compound & symmetry & theory & result \\
\hline
lithium manganese chromium oxide Li$_{2}$MnCrO$_{4}$ & C2/c & r2SCAN+U & NN Mn–O separation 1.91 Å; NN Cr–O separation 1.99 Å; NN Li–O separation 2.05 Å \\
FeZn2Ga & I4/mmm & r2SCAN meta-GGA & V/N 13.3 Å³ per atom \\
potassium lithium manganese bromide KLiMnBr$_{6}$ & P312 & r2SCAN+U+rVV10 & V/N 30.1 Å³ per atom \\
yttrium titanium gallium nitride Y$_{2}$TiGaN & P4/mmm & r2SCAN meta-GGA & modulus of the nitrogen nuclear quadrupole coupling e²Qq/h 1.17 MHz; highest NQR transition frequency for N 0.874 MHz \\
KTaP$_{2}$O$_{6}$(P$_{2}$O$_{7}$) & P2$_{1}$2$_{1}$2$_{1}$ & r2SCAN meta-GGA & ∂E$_{g}$/∂p 85.1 meV/GPa; theoretical ∂E$_{g}$/∂(ln V) -2.50 eV; theoretical V(∂E$_{g}$^dir/∂V) -2.50 eV; B 29.4 GPa \\
rubidium iridium oxide Rb$_{4}$IrO$_{6}$ & R$\bar{3}$c & HSE06 hybrid DFT & theoretical VBM–CBM gap 1.33 eV \\
intermetallic ZrPtIn & P$\bar{6}$2c & r2SCAN meta-GGA & bulk elastic modulus 152 GPa \\
LuCrO2 & P2/c & r2SCAN+U & average Bader volume per Lu atom 11.8 Å³; average Bader volume per Cr atom 20.1 Å³; average Bader volume per O atom 14.1 Å³ \\
chromium manganese aluminum carbide CrMnAlC & P$\bar{3}$m1 & r2SCAN meta-GGA & resistivity–mean free path product along the worst axis 129 ×10⁻¹⁶ Ω m²; degree of transport spin polarisation -31 % \\
HoCo4B4 & P42/nmc & r2SCAN meta-GGA & elastic constant C$_{11}$ 443 GPa; elastic constant C$_{12}$ 157 GPa; elastic constant C$_{13}$ 116 GPa; elastic constant C$_{33}$ 488 GPa; elastic constant C$_{44}$ 74.1 GPa; elastic constant C$_{66}$ 155 GPa \\
yttrium gold telluride YAuTe$_{2}$ & Amm2 & r2SCAN+rVV10 & elastic constant C$_{44}$ 22.0 GPa; elastic constant C$_{55}$ 22.4 GPa; elastic constant C$_{66}$ 57.6 GPa \\
intermetallic Ca$_{3}$Au$_{8}$Bi & P3m1 & r2SCAN meta-GGA & minimum Au–Au interatomic distance 2.76 Å; NN Ca–Au separation 3.16 Å; NN Au–Bi separation 3.27 Å \\
titanium rhodium silicide Ti$_{2}$Rh$_{5}$Si & Pbam & r2SCAN meta-GGA & ratio of absorption cross-section to particle volume for a small sphere suspended in water at wavelengths of 400 to 700 nm 6.6 μm²/μm³; ratio of absorption cross-section to particle volume for a small sphere suspended in water at wavelengths of 700 to 1350 nm 3.1 μm²/μm³ \\
strontium rhodium plutonium oxide SrRhPuO$_{6}$ & P$\bar{3}$1c & r2SCAN meta-GGA & electron effective mass in the ab plane 4.4 m₀ \\
cesium calcium telluride Cs$_{2}$CaTe$_{2}$ & Ibam & r2SCAN+rVV10 & principal component of the electric field gradient at the cesium site -4.66 ×10²¹ V/m²; electric field gradient asymmetry η at the cesium nucleus 0.05; modulus of the cesium nuclear quadrupole coupling e²Qq/h 0.386 MHz; highest NQR transition frequency for Cs 0.083 MHz; principal component of the electric field gradient at the calcium site -1.42 ×10²¹ V/m²; electric field gradient asymmetry η at the calcium nucleus 0.22 \\
calcium bismuth indium telluride CaBiIn$_{2}$Te$_{4}$ & P2/m & r2SCAN+rVV10 & elastic constant C$_{46}$ 15.8 GPa \\